DFT results

Calculations on the (010) surface of Sb4S3Te3 (C2/m) (4.1 Å film) with PW91 (remark: doubtful: it includes the strain energy of another functional's geometry) yield a surface energy of 0.20 J/m2.
Calculations on the orthorhombic Al2GaPAs2(010) surface (Imm2) (6.0 Å film) with PET-OMAD-S (machine-learned potential) yield a surface energy of 0.85 J/m2.
Calculations on the tetragonal CoSc2(101) surface (I4/mcm) (10.5 Å film) with SevenNet-l3i5 (machine-learned potential) yield a surface energy of 0.83 J/m2.
With DFT-LDA, we obtain for the tetragonal GaIn2As3(100) surface (I-4m2) (6.3 Å film) (remark: doubtful: it includes the strain energy of another functional's geometry) a surface energy of 0.71 J/m2.
Calculations on the tetragonal NiFe2Ru(110) surface (P4/mmm) (8.4 Å film) with DFT (PBE) yield a surface energy of 2.00 J/m2.
With DFT (PBE), we obtain for the trigonal stannic oxide(0001) surface (P3221) (6.4 Å film) a surface energy of 0.76 J/m2.
With DFT (PBE), we obtain for the tetragonal WNbO4(100) surface (P-421m) (7.4 Å film) (remark: doubtful: it includes the strain energy of another functional's geometry) a surface energy of 1.21 J/m2.
With MACE-MPA-0 (machine-learned potential), we obtain for the orthorhombic chromium tantalate(100) surface (Pmn21) (4.5 Å film) a surface energy of 1.38 J/m2.
With BLYP, we obtain for the orthorhombic TiGeSi(100) surface (Fdd2) (4.9 Å film) (remark: doubtful: it includes the strain energy of another functional's geometry) a surface energy of 0.48 J/m2.
With PBE+D3, we obtain for the orthorhombic Al3Zn2(010) surface (Immm) (21.3 Å film) a surface energy of 1.23 J/m2.
With PBE+D3(BJ), we obtain for the monoclinic CaBa2B2O6(100) surface (C2/m) (12.6 Å film) (remark: doubtful: it includes the strain energy of another functional's geometry) a surface energy of 1.03 J/m2.
Calculations on the cubic Zn2PdAu(110) surface (Fm-3m) (8.8 Å film) with PET-OMat-S (machine-learned potential) yield a surface energy of 0.84 J/m2.